First-principles data

| Compound | Symmetry | Method | Bulk modulus B_0 [GPa] |
|---|---|---|---|
| KPb₂PCl₂ | P-6m2, no. 187 | DFT (PBEsol) | 35 |
| Ti3Mo | Fm-3m | DFT (PBE) | 135 |